First-principles data

Within r2SCAN, the (10-10) surface of Sc4AlO3 (P63/mmc) is found to have a surface energy per unit area of 1.3 J/m².

Within r2SCAN, a (001) slab of NaPtAlO4 (Imma, no. 74) is found to have a surface energy per unit area of 1.3 J/m².

Within r2SCAN, a (10-11) slab of TiBeSi (P63/mmc, no. 194) is found to have a surface energy per unit area of 2.2 J/m².

Within r2SCAN+rVV10, a (0001) slab of LiSiSe (P-3m1, no. 164) is found to have a surface energy per unit area of 0.2 J/m².

The (0001) surface of MgIn2Te4 (R-3m) was studied in r2SCAN+rVV10, where its surface energy per unit area equals 0.1 J/m².

Within PBEsol, a (102) slab of Ba6SrBi3F8 (P4/mmm, no. 123) is found to have a surface energy per unit area of 0.4 J/m².

A (131) slab of YMg2SbO6 (C2/m, no. 12) was studied in r2SCAN, where its surface energy per unit area equals 1.1 J/m².

A (0001) slab of KInHf2N4 (R-3m, no. 166) was studied in r2SCAN (remark: may be polar), where its surface energy per unit area equals 1.9 J/m².

Within r2SCAN+D4, a (11-21) slab of 1T-GeTe2 is found to have a surface energy per unit area of 0.1 J/m².

Within r2SCAN, a (105) slab of CaNi2Si2 (I4/mmm, no. 139) (without spin polarization) is found to have a surface energy per unit area of 1.4 J/m².

Within r2SCAN+rVV10, the (210) surface of ZnBeTe2 (Pna21) is found to have a surface energy per unit area of 0.5 J/m².

A (102) slab of CuZnAuSiTe4 (I-4, no. 82) was studied in r2SCAN, where its surface energy per unit area equals 0.3 J/m².

Within r2SCAN, a (21-31) slab of PaNb3O6 (R-3, no. 148) is found to have a surface energy per unit area of 1.1 J/m².

Within r2SCAN, a (10-1) slab of Cs4Te3O9 (C2, no. 5) is found to have a surface energy per unit area of 0.1 J/m².

Within r2SCAN, a (201) slab of K4Tl4Al6Si6O24ClF (P23, no. 195) (remark: perhaps lowered by a distortion) is found to have a surface energy per unit area of 1.1 J/m².

Within r2SCAN, a (101) slab of Ti4Ta5O (Immm, no. 71) is found to have a surface energy per unit area of 2.1 J/m².

The (01-12) surface of FeAl3O6 (R3) was studied in r2SCAN+U, where its surface energy per unit area equals 1.7 J/m².

A (010) slab of TaPd2 (Immm, no. 71) was studied in r2SCAN+rVV10, where its surface energy per unit area equals 2.5 J/m².

Within r2SCAN, a (101) slab of MgMo2S4 (P-1, no. 2) is found to have a surface energy per unit area of 0.5 J/m².

The (12-30) surface of SeO2 (P63/m) was studied in r2SCAN+rVV10 (remark: may be polar), where its surface energy per unit area equals 0.4 J/m².

Within r2SCAN+rVV10, the (310) surface of LiHf2S4 (Fd-3m) is found to have a surface energy per unit area of 0.9 J/m².

A (0001) slab of LiCu2Si3P3S3 (P31, no. 144) was studied in r2SCAN+rVV10 (remark: may be polar), where its surface energy per unit area equals 0.8 J/m².

A (001) slab of Ca8GeSb (P4mm, no. 99) was studied in r2SCAN+rVV10, where its surface energy per unit area equals 0.6 J/m².

A (221) slab of SiC (Pm-3n, no. 223) was studied in r2SCAN, where its surface energy per unit area equals 1.6 J/m². In experiments on SiC (phase not stated), the mean surface energy is 2.8 J/m² (ceramic).